Pd3Ge2 (Cmcm)
functional: r2SCAN
net moment: 0.0 μB/atom

TiTaB₄ (P6/mmm, no. 191)
functional: r2SCAN
net moment: 0.0 μB/atom

CsAsTeO6 (P312)
functional: r2SCAN
net moment: 0.0 μB/atom

BaY₂O₂ (I4/mmm, no. 139)
functional: r2SCAN+rVV10
net moment: 0.0 μB/atom

K₂Hf₂S₅ (C2/c, no. 15)
functional: r2SCAN+rVV10
net moment: 0.0 μB/atom

V6Mo5Rh (Immm)
functional: r2SCAN
net moment: 0.0 μB/atom

Hf₃SnC (Cmcm, no. 63)
functional: PBEsol
net moment: 0.0 μB/atom

YTa₂Ru₃ (P3̄m1, no. 164)
functional: r2SCAN
net moment: 0.0 μB/atom

Ga₈As₇P (F4̄3m, no. 216)
functional: HSE06
net moment: 0.0 μB/atom

Sr₇TiN₆ (Pbcn, no. 60)
functional: r2SCAN
net moment: 0.0 μB/atom

Y₃PtAl₃Ge₂ (P6̄2m, no. 189)
functional: r2SCAN
net moment: 0.0 μB/atom

β-GaO(OH) (Pmn21)
functional: r2SCAN+rVV10
net moment: 0.0 μB/atom